## hexagonal Sc2PtPdGa2 (P-6m2)
DFT-PBEsol results
wavenumber of the lowest-lying optical phonon at the Brillouin zone centre (negative if imaginary): 63.31 cm⁻¹

## orthorhombic Be3MoN3 (Cmcm)
PET-OMat-S (machine-learned potential) results
wavenumber of the lowest-lying optical phonon at the Brillouin zone centre (negative if imaginary): -88.18 cm⁻¹

## tetragonal MoTi4N5 (I4/mmm)
GFN1-xTB (tight binding) results
wavenumber of the lowest-lying optical phonon at the Brillouin zone centre (negative if imaginary): -143.8 cm⁻¹

## tetragonal Zr2FeGaC (P4/mmm)
DFT-PBEsol results
remark: not the ground state
wavenumber of the lowest-lying optical phonon at the Brillouin zone centre (negative if imaginary): 61.28 cm⁻¹

## monoclinic C6H7NO3 (P21/m), at p = 6 GPa
r2SCAN+D3(BJ) results
wavenumber of the lowest-lying optical phonon at the Brillouin zone centre (negative if imaginary): -111.2 cm⁻¹

## WSbS5 (C2/c)
DFT-PBEsol results
wavenumber of the lowest-lying optical phonon at the Brillouin zone centre (negative if imaginary): -80.84 cm⁻¹

## GeTe5 (Cmcm)
rVV10 results
wavenumber of the lowest-lying optical phonon at the Brillouin zone centre (negative if imaginary): -42.11 cm⁻¹

## Pb2BiTaO6 (Pmm2)
PET-OMat-S (machine-learned potential) results
wavenumber of the lowest-lying optical phonon at the Brillouin zone centre (negative if imaginary): -122.9 cm⁻¹

## hexagonal TaFeSb (P63mc)
SevenNet-0 (machine-learned potential) results
wavenumber of the lowest-lying optical phonon at the Brillouin zone centre (negative if imaginary): 61.28 cm⁻¹

## monoclinic Sc2GeO5 (C2/c)
DFT-PBEsol results
wavenumber of the lowest-lying optical phonon at the Brillouin zone centre (negative if imaginary): 92.18 cm⁻¹
direction-averaged optical dielectric constant: 3.991
static refractive index n(0) averaged over directions: 1.998

## tetragonal Ba2Mg4GaSn3 (P-4m2)
PET-OMat-S (machine-learned potential) results
wavenumber of the lowest-lying optical phonon at the Brillouin zone centre (negative if imaginary): -32.15 cm⁻¹

## rhombohedral Pb3Cd2S4Se (R3m)
PET-OMat-S (machine-learned potential) results
wavenumber of the lowest-lying optical phonon at the Brillouin zone centre (negative if imaginary): -35.44 cm⁻¹